compound  symmetry  case  method  remark  γ_surf [J m-2]  lab value
Ba₆SrBi₃F₈(2 0 3) surface  P4mm, No. 99  -  r²SCAN+rVV10  perhaps lowered by a distortion  0.6  -
Mg₈GeSb(0 0 1) surface  P4mm, No. 99  -  r²SCAN+rVV10  -  0.8  -
Cs2InSbCl6  Fm-3m  (221) surface  r²SCAN+rVV10  -  0.2  -
Hg2As3P  P21  (001) surface  r2SCAN  -  0.3  -
La2Si2As2P3H  P21  (102) surface  r2SCAN  -  0.6  -
ramsdellite TiO2  Pnma  (102) surface  r2SCAN  -  0.7  TiO2 (rutile, P42/mnm): mean surface energy = 2.2 J/m² (surface enthalpy)
Ti₃Se₄(213̄0) surface  P6₃/m, No. 176  -  r2SCAN  -  0.7  -
aluminum arsenate(1 1 2) surface  I4̄, No. 82  -  r2SCAN  -  1.2  -
TaReB(1 0 0) surface  Ima2, No. 46  -  r2SCAN  -  2.9  -
Pt3Zn2Ga  Pmmm  (111) surface  r²SCAN+rVV10  -  1.8  -
Cs₂Ba₂Mg₇Ga₄F₂₄(1 0 0) surface  Fd3̄m, No. 227  -  r2SCAN  perhaps lowered by a distortion  0.5  -
IrAlSi₆(011̄5) surface  R3̄m, No. 166  -  r2SCAN  -  1.3  -
Mg₃Ga₃N₅(101̄4) surface  R3m, No. 160  -  r2SCAN  may be polar  1.9  -
Y₄Al₄O₁₁(0 1 0) surface  P1, No. 1  -  r2SCAN  -  1.6  -
MgZr₇O₁₅(1 3̄ 1) surface  P1̄, No. 2  -  r2SCAN  -  0.9  -
ZnIn₂₂SnO₃₂(022̄1) surface  R3m, No. 160  -  r²SCAN+rVV10  -  0.7  -
TlSbSeS  P-1  (01-1) surface  r²SCAN+rVV10  -  0.3  -
ThSeS(3 3 1) surface  F4̄3m, No. 216  -  r²SCAN+rVV10  -  0.7  -
ZnSb₂(3 0 1) surface  Pna2₁, No. 33  -  r2SCAN  may be polar  0.5  -
AgScSe₂(1 0 0) surface  Fd3̄m, No. 227  -  r2SCAN  -  0.4  -
(BF3)(SOClF)(CF4)2  P1  (212) surface  r²SCAN+D4  -  0.1  -
sulfur tetrafluoride(1 0 0) surface  Fdd2, No. 43  -  r²SCAN+rVV10  -  0.1  -
W3N  R-3c  (10-11) surface  r2SCAN  -  2.9  -
MgMnB24C4  Imm2  (100) surface  r2SCAN  -  2.7  -
Ca₇(CN₂)₃F₈(1 0 0) surface  P2₁/m, No. 11  -  r2SCAN  -  0.4  -
La₃Ti₄Si₂N₁₁(1 1 0) surface  P4bm, No. 100  -  r2SCAN  -  1.7  -
HfSnO₄(0 1 1) surface  Pmn2₁, No. 31  -  r2SCAN  may be polar  1.6  -
AgCu₃O₂(0001) surface  R3̄m, No. 166  -  r²SCAN+U  -  0.5  -
grossular (Ca₃Al₂Si₃O₁₂)  -  (1 0 0) surface plane  r2SCAN  may be polar  1.8  -
NaTh₂Si₆N₁₁(1 1 0) surface  P4bm, No. 100  -  r2SCAN  -  1.8  -
Ca₃AlO(1 1 0) surface  Pm3̄m, No. 221  -  r2SCAN  -  0.9  -
HfNb₂C₃(1 1 0) surface  P4/nmm, No. 129  -  r2SCAN  -  1.6  -